- Sr8Ca7CrO16 (P-1, triclinic): r2SCAN0 atomic volume 15 A^3/atom
- Hg3(BF4)2S2 (R-3m, rhombohedral): HSE06+D3 atomic volume 19 A^3/atom
- LiLa2BiO6 (P21/c): HSE06 atomic volume 14 A^3/atom
- AgHgCd35Te24Se12 (P-4m2, tetragonal), no spin: r2SCAN+rVV10 atomic volume 32 A^3/atom